Simulation summary

InNbTa<sub>2</sub> (P4/mmm)
functional: MACE-MPA-0 (machine-learned potential)
incompressibility: 162 GPa

VTiGe (I4/mmm)
functional: MACE-MPA-0 (machine-learned potential)
incompressibility: 151 GPa